Sr3Pd2Cu2Ge4 [Immm] / DFT (r2SCAN) / ρλ product along the least favorable axis: 57.4 ×10⁻¹⁶ Ω m²
Ni2Cu13 [P-1] / DFT (r2SCAN) / ρλ product along the least favorable axis: 9.12 ×10⁻¹⁶ Ω m²
monoclinic KCuSe₃ [C2/c, No. 15] / r2SCAN+rVV10 / ρλ product along the least favorable axis: 125 ×10⁻¹⁶ Ω m²
Nb3Rh2Ir [P4/mmm] / DFT (r2SCAN) / ρλ product along the least favorable axis: 7.37 ×10⁻¹⁶ Ω m²
monoclinic Y₆SnSe₂S₃ [C2/m, No. 12] / DFT (r2SCAN) / ρλ product along the least favorable axis: 40.8 ×10⁻¹⁶ Ω m²
ErIr3B2 [P6/mmm] / DFT (r2SCAN) / ρλ product along the least favorable axis: 25.7 ×10⁻¹⁶ Ω m²
Y2Si [Cmcm] / DFT (r2SCAN) / ρλ product along the least favorable axis: 80.5 ×10⁻¹⁶ Ω m²
Zr4NbC4 [I4/m] / DFT (r2SCAN) / ρλ product along the least favorable axis: 16.0 ×10⁻¹⁶ Ω m² / current spin polarization: 4 %
Sc5GaAl2 [I4/mcm] / DFT (r2SCAN) / ρλ product along the least favorable axis: 41.6 ×10⁻¹⁶ Ω m²
orthorhombic Hf₂ZrIrAg₂Al₃ [Amm2, No. 38] / DFT (r2SCAN) / ρλ product along the least favorable axis: 23.0 ×10⁻¹⁶ Ω m²
tetragonal Zr₂PtGa₂ [P4/mbm, No. 127] / DFT (r2SCAN) / ρλ product along the least favorable axis: 41.5 ×10⁻¹⁶ Ω m²
tetragonal SrPtN [P4₂/mmc, No. 131] / DFT (r2SCAN) / ρλ product along the least favorable axis: 302 ×10⁻¹⁶ Ω m²